PdIrMg₄Ge₂ (space group P6̄m2, no. 187), Sn_Ge defect (next to 3 Ir), x_Sn = 12.5% | HSE06 | D(E) averaged from about 0.4 eV below to about 0.4 eV above E_F 0.163 states/eV per atom